{"compound": "dissociation of adsorbed CH₃C(CH)CH₃ into adsorbed CH₃C(C)CH₃ and H on the Al/Ru-terminated RuAl(110) surface", "method": "rev-vdW-DF2", "length of the breaking C-H bond in the transition state [Å]": 1.34, "absolute value of the transition-state imaginary frequency, frozen slab [cm-1]": 179, "Q_ads^TS (Bader, net) [e]": -0.70, "zero-point energy correction to the forward activation energy [eV]": -0.14}
{"compound": "a-Hf₀.₅Zr₀.₅O₂ on a-SiO₂", "system": "Zr atom (bonded to 6 O at 2.03 to 2.44 Å; 2.1 Å from the defect's centre; 4.8 Å into the amorphous Hf0.5Zr0.5O2 from the other interface) at an O vacancy (charge 0; 5.6 Å into the amorphous Hf0.5Zr0.5O2 from the interface) in a stack", "method": "PBEsol ΔSCF on HSE06 geometries", "remark": "atoms' shifts narrowly missed their lab check; one small model of the interface; includes a wider rearrangement of the stack", "Zr 3d XPS peak shift toward higher binding energy from the average position inside the amorphous Hf₀.₅Zr₀.₅O₂ before the defect is introduced [eV]": -1.39, "initial-state term of the Zr 3d XPS chemical shift, measured from the mean peak position within the amorphous Hf₀.₅Zr₀.₅O₂ layer of the model without the defect [eV]": -0.70, "core-hole relaxation contribution to the Zr 3d chemical shift vs. the defect-free a-Hf₀.₅Zr₀.₅O₂ interior average [eV]": -0.69}
{"compound": "quartz (silicon(IV) oxide)", "space_group": "P3₂21, #154", "system": "zirconium-on-silicon substitution complexed with interstitial oxygen, net magnetization 2 μB (q = +2), 1 μB (q = +1)", "method": "HSE06", "remark": "it has rearranged away from the named sites; such values missed their lab check", "E_rel (q = +1, from the q = +2 geometry) [eV]": 1.98}
{"compound": "Mo_6/h-La₂O₃(0001) (bare)", "system": "lowest-energy structure found, unreacted with the surface", "method": "HSE06+D3(BJ)//r2SCAN+rVV10", "remark": "the same calculation in r2SCAN+rVV10 missed its lab check; the flat form isn't level", "energy per atom to break the cluster up completely into isolated adatoms on the surface [eV]": 2.37, "E_b/n relative to isolated gas-phase atoms (positive = bound) [eV]": 3.46, "energy cost of dividing into two surface-bound clusters with 4 and 2 atoms [eV]": 3.34}
{"compound": "AlFI₂_ads → AlFI_ads + I_ads on aluminum-terminated Ni₂Al₃(10-11)", "method": "r2SCAN+rVV10//rev-vdW-DF2", "remark": "this method puts whole depositions too far uphill", "energy change of the surface reaction, each species adsorbed on its own [eV]": 0.01}
{"compound": "CF₃C(O)CCOH on Rh(100)", "method": "rev-vdW-DF2", "remark": "this method missed its lab check on binding energies", "ΔG of adsorption at 200 °C and a pressure of 10 Pa, harmonic adsorbate model [eV]": -2.98, "ΔG of adsorption at 300 °C and a pressure of 10 Pa, harmonic adsorbate model [eV]": -2.65, "ΔG of adsorption at 400 °C and a pressure of 10 Pa, harmonic adsorbate model [eV]": -2.33}
{"compound": "luzonite Ga₀.₇₅Al₀.₂₅As", "space_group": "P-43m, #215", "system": "chromium-on-aluminum substitution, ordered alloy", "method": "HSE06", "remark": "less sure for a partly filled d or f shell; this method missed its lab check", "ε(+/0) − E_v [eV]": 0.20, "E_c − ε(+/0) [eV]": 1.48, "ε(0/-) − E_v [eV]": 0.74, "E_c − ε(0/-) [eV]": 0.93}
{"compound": "amorphous Ga-Zn oxide (Ga:Zn = 5:1)", "system": "O atom (bonded to 3 Ga; 2.12 Å from the defect) at an O vacancy (charge +2; the missing O was bonded to 2 Ga and 2 Zn; nearest metals Ga at 2.2 Å, Ga at 2.4 Å, Zn at 2.5 Å, Zn at 2.8 Å and Ga at 3.4 Å)", "method": "HSE06 on r2SCAN geometries", "remark": "such values missed their lab check; a learned potential made the glass", "¹⁷O QCC (C_Q) [MHz]": 6.00}
{"compound": "hydroxylated α-Al₂O₃ (0001) with terminal and bridging OH densities of 5.1 and 5.1 nm⁻² respectively", "system": "reaction O-H* + ZnEt2 → O-ZnEt* + C2H6 (first ligand exchange), 1.37 nm² surface cell", "method": "transition-state theory on rev-vdW-DF2//r2SCAN+rVV10", "remark": "r2SCAN+rVV10 missed its lab check on barriers", "log10 of the rate constant (s⁻¹) for reaction from the adsorbed state at 100 °C": 4.5, "log10 of the rate constant (s⁻¹) for reaction from the adsorbed state at 200 °C": 6.0, "log10 of the rate constant (s⁻¹) for reaction from the adsorbed state at 300 °C": 7.0, "log10 of the rate constant (s⁻¹) for reaction from the adsorbed state at 400 °C": 7.7}
{"compound": "amorphous InGaO_x (In/Ga = 1/5)", "system": "Ga atom (neighbours O at 1.87, 1.91, 1.91 and 1.95 Å; H at 1.74 Å; nearest metal Ga at 2.76 Å; 1.74 Å from the defect) at an O vacancy with two H 4.2 and 7.2 Å away (charge +2; as one H on metal and a hydroxyl; the missing O was bonded to 3 Ga; the metals nearest to the vacant site are Ga at 1.9 Å, Ga at 2.2 Å, Ga at 2.3 Å, Ga at 3.0 Å and Ga at 3.0 Å)", "method": "HSE06 ΔSCF on r2SCAN geometries", "remark": "not checked against measurements; a learned potential made the glass; without the cell's charged background, about 0.2 eV higher per unit of positive charge", "ΔE_B(Ga 2p) with respect to the pristine-film Ga average [eV]": 0.06}
{"compound": "amorphous In-Ga-Zn oxide (In:Ga:Zn = 2:3:1)", "system": "O atom (bonded to 3 In and 1 Zn; 2.72 Å from the defect) at an O vacancy (charge 0; the missing O was bonded to 1 In, 1 Ga and 2 Zn; nearest metals Ga at 1.3 Å, Zn at 1.8 Å, Zn at 1.9 Å, In at 2.4 Å and In at 3.3 Å)", "method": "HSE06 on r2SCAN geometries", "remark": "such values missed their lab check; a learned potential made the glass; the sign means little, as η is near 1", "¹⁷O QCC (C_Q) [MHz]": 1.82}
{"compound": "Ta3N5", "space_group": "Cmcm", "system": "Pb on Ta's site, on the 8f site with 6 N neighbours at a mean 2.09 Å", "method": "DD-RSH-CAM", "remark": "this method missed its lab check", "highest stable defect charge state [e]": 3}
{"compound": "clean TiN(100) surface after addition of 5.6 Cl/nm²", "system": "recoil ejection of TiCl from the surface, COM kick to TiCl along the outward normal, 5 Ti-N bonds to slab, group's Ti at depth 2.25 Å from topmost atom, A_cell = 0.71 nm², T = 0 K", "method": "r2SCAN+rVV10 on r2SCAN geometries", "remark": "not checked against measurements", "neutral TiCl removal energy at frozen geometry [eV]": 8.49}
{"compound": "elementary step CHCHCO* + * → CHCHC* + O* on Ir(100)", "method": "harmonic transition-state theory on RPBE//rev-vdW-DF2", "lg(k_fwd/s⁻¹) at 200 °C": 0.6, "lg(k_fwd/s⁻¹) at 300 °C": 2.6, "lg(k_fwd/s⁻¹) at 400 °C": 4.0, "lg(k_rev/s⁻¹) at 300 °C, site-normalised, unit coverages": 5.7}
{"compound": "bare (100)-oriented germanium surface with asymmetric dimers in a primitive (2×2) pattern", "system": "I atom (bonded to Hf, and to Ge of the surface; I-Hf 2.75 Å, I-surface Ge 2.90 Å) of intact adsorbed HfI4, coverage = 0.78/nm2", "method": "r2SCAN+rVV10", "z coordinate relative to the highest non-hydrogen atom of the slab without adsorbate [Å]": 2.1}
{"compound": "XeF₂ on pristine hexagonal wurtzite ZnO(10-10)", "system": "coverage 0.75 per nm², reacted: split into Xe (on Zn) and 2 × F (on Zn), 2 Xe-F bonds opened", "method": "r2SCAN+rVV10", "remark": "not checked against measurements; other products may be lower", "reactive adsorption energy from the gas (negative if exothermic) [eV]": -2.74}
{"compound": "rutile SnO₂(110) fluorinated to a coverage of 9.3 F atoms/nm²", "system": "reaction Sn* + 4 F* + Htfac(g) → Sn vacancy + SnF3(tfac)(g) + HF(g) (tfac = trifluoroacetylacetonate) at a top Sn atom (originally bonded to 5 O and 1 F), surface unit cell of 1.29 nm²", "method": "RPBE//r2SCAN+rVV10", "remark": "r2SCAN+rVV10 missed its lab check on which materials etch; sensitive to the slab's thickness", "energy change of the overall reaction per etched atom [eV]": 2.71}
{"compound": "ZrN", "space_group": "Fm-3m", "system": "in tension along [221], other stresses relaxed", "method": "r2SCAN", "ε_trans along [1-10] at ε_axial = +1% [%]": -0.4, "ε_trans along [1-10] at ε_axial = +2.5% [%]": -0.9, "ε_trans along [1-10] at ε_axial = +5% [%]": -1.7, "ε_trans along [1-10] at ε_axial = +7.5% [%]": -2.4, "ε_trans along [1-10] at ε_axial = +10% [%]": -2.9, "ε_trans along [1-10] at ε_axial = +12.5% [%]": -3.3}
{"compound": "TiC", "space_group": "Fm-3m", "system": "Cr on Ti's site", "method": "r2SCAN", "Cr Bader charge [e]": 1.41, "atomic magnetic moment of chromium [μ_B]": 1.77, "shortest Cr-C interatomic distance [Å]": 2.14}
{"compound": "dissociation of CH₃CHCHC* into CH₂CHCHC* and H* on Si-terminated hexagonal MoSi₂(10-11)", "method": "rev-vdW-DF2", "remark": "not checked against measurements", "energy change of the surface reaction, each species adsorbed on its own [eV]": 0.04}
{"compound": "reaction Al(N(CH3)2)3* → Al(N(CH3)2)2* + N(CH3)2* on Al/Ni-terminated NiAl(110) precovered with 3.0 (Cp) per nm²", "system": "1.64 nm² surface supercell", "method": "RPBE//rev-vdW-DF2", "remark": "the layer rearranges into a higher form than its reference, and a lower one may exist; it binds differently on the clean surface", "ΔE_TS relative to the clean surface (gas-phase reference for both) [eV]": 2.47}
{"compound": "amorphous InZnO_x (In/Zn = 1/3)", "system": "In atom (bonded to 6 O; 2.75 Å from the defect) at interstitial H (charge +1; as a hydroxyl; nearest metals Zn at 2.2 Å, Zn at 2.5 Å, In at 2.7 Å, In at 2.8 Å and Zn at 2.8 Å)", "method": "r2SCAN", "remark": "not checked against measurements; a learned potential made the glass; without the cell's charged background, about 0.2 eV higher per unit of positive charge; with the core hole its sign may differ", "initial-state contribution to the In 1s binding energy shift from the average over In atoms in the defect-free film [eV]": 0.52, "change in the atom's initial-state In 1s binding energy on introducing the defect [eV]": 0.21}
{"compound": "protolytic elimination of HCl from Ta(NH₂)₂Cl₃ + NH₃ to form Ta(NH₂)₃Cl₂ in the gas phase", "method": "transition-state theory with Eckart tunneling on CCSD(T)//ωB97X-D3(BJ)", "remark": "the same calculation in ωB97M-V missed its lab check on rates; its basis overbinds saddles with such heavy atoms, so the barrier is probably too low", "log10 of the high-pressure-limit rate constant (cm³ molecule⁻¹ s⁻¹) at 100 °C": -19.6, "log10 of the high-pressure-limit rate constant (cm³ molecule⁻¹ s⁻¹) at 200 °C": -18.4, "log10 of the high-pressure-limit rate constant (cm³ molecule⁻¹ s⁻¹) at 300 °C": -17.5, "log10 of the high-pressure-limit rate constant (cm³ molecule⁻¹ s⁻¹) at 400 °C": -16.9}
{"compound": "α-Ga2O3", "space_group": "R-3c", "system": "Rh on Ga's site", "method": "r2SCAN", "remark": "the spin is unsure", "number of unpaired electrons (q = +3)": 3, "number of unpaired electrons (q = +2)": 2, "number of unpaired electrons (q = +1)": 1, "number of unpaired electrons (q = 0)": 0.0, "local magnetic moment on the Rh atom in charge state +3, within its PAW sphere [μ_B]": 1.31, "local magnetic moment on the Rh atom in charge state +2, within its PAW sphere [μ_B]": 1.09}
{"compound": "reaction H2* + Cl* → HCl* + H* on Si-terminated MnP-type RhSi(011) (axes b < a < c) precovered with 8.8 Cl per nm²", "system": "1.58 nm² surface supercell", "method": "r2SCAN+rVV10//rev-vdW-DF2", "remark": "the same calculation in rev-vdW-DF2 missed its lab check on clean surfaces' barriers", "activation energy relative to the separately adsorbed reactants [eV]": 0.71, "reverse activation energy relative to the separately adsorbed products [eV]": 0.75}
{"compound": "amorphous In2O3", "system": "O atom (bonded to 4 In at 2.10 to 2.24 Å), defect-free, quenched sample 7", "method": "r2SCAN with semicore states", "remark": "such values missed their lab check; a learned potential made the glass", "¹⁷O QCC (C_Q) [MHz]": 2.35}
{"compound": "Zn2SnO4", "space_group": "P4122", "system": "interstitial Ti", "method": "r2SCAN", "remark": "this charge state isn't settled", "closest titanium–oxygen distance, charge state +3 [Å]": 1.98}
{"compound": "clean anatase TiO₂(101)", "system": "intact adsorbed EtOH, coverage = 0.86/nm2", "method": "r2SCAN on r2SCAN+rVV10 geometries", "adsorbate-induced VL shift vs. the surface before adsorption [eV]": -0.66}
{"compound": "Nb", "space_group": "Im-3m", "system": "free-standing 3.99 nm thick (110) film, 17 atomic layers", "method": "r2SCAN", "remark": "this method missed its lab check on elements' work functions", "work function Φ [eV]": 4.58}
{"compound": "amorphous Ga-Zn oxide (Ga:Zn = 1:5)", "system": "O atom (bonded to 2 Ga and 1 Zn; 3.49 Å from the defect) at an O vacancy holding one H (charge -1; as H on metal; the missing O was bonded to 1 Ga and 3 Zn; nearest metals Zn at 1.6 Å, Zn at 2.2 Å, Zn at 2.2 Å, Ga at 2.3 Å and Zn at 3.3 Å)", "method": "HSE06 on r2SCAN geometries", "remark": "such values missed their lab check; a learned potential made the glass; it may ionize in a larger cell; metals trap two of the electrons, and in HSE06 such forms are almost never as stable as charge +1", "¹⁷O QCC (C_Q) [MHz]": 4.75}
{"compound": "F out-diffusion at the Cu(100) surface", "system": "the most weakly bound atom of an adsorbed layer of 5.1 F atoms/nm² (3 per cell), with the others left on the surface, from its most stable site 2.15 to 4.3 Å deep to that on the surface", "method": "r2SCAN+rVV10 + harmonic transition-state theory on rescaled rev-vdW-DF2 geometries and vibrations", "remark": "not checked against measurements; metastable, as a structure with another adatom moved lies lower; a lower route may have been missed; a lower minimum on the inner side makes the barrier from there higher; the saddle leads to a state with another adatom moved", "log₁₀[k(200 °C)/s⁻¹]": 10.3, "log₁₀[k(300 °C)/s⁻¹]": 10.7, "log₁₀[k(400 °C)/s⁻¹]": 11.0}
{"compound": "BPSG with an atomic ratio B:P:Si = 3:2:14 (modeled as Si₂₈B₆P₄O₇₅)", "system": "reaction Si-O + CH3OH → Si-OCH3 + H-O of one molecule with one Si-O bond, prior to gas exposure, at one typical 1.6 Å bond between the Si to be attacked (bound to 4 O) and the leaving O (bound to 2 Si, bond angle 138°)", "method": "r2SCAN+rVV10", "remark": "the glass is a bond-switching model", "atoms-in-molecules (AIM) charge on the Si undergoing attack [e]": 3.26, "AIM charge on the departing oxygen atom [e]": -1.63}